Computed values

compound & system & method & remark & TS energy shift, covered minus clean surface, gas-referenced [eV] \\
\hline
reaction Rh(acac)3* → Rh(acac)2* + acac* on Rh(111) precovered with 2.5 CH3 per nm² & 1.57 nm² cell, acac: acetylacetonate & RPBE//rev-vdW-DF2 & the layer rearranges into a higher form than its reference, and a lower one may exist; the search may have missed a lower arrangement of the layer; DFT didn't follow the whole path; the saddle is mainly another motion than the bond's breaking; the clean surface's value is doubtful & 0.45 \\
transfer of one nitrogen atom from N$_{2}$O* to the surface, leaving NO*, on Ru(0001) initially covered with 1.9 EtCp groups/nm² & 1.59 nm² cell & optB88-vdW//rev-vdW-DF2 & the same calculation in rev-vdW-DF2 missed its lab check on clean surfaces' barriers; the clean surface's value is doubtful; the clean surface's cell may differ in width & -0.28 \\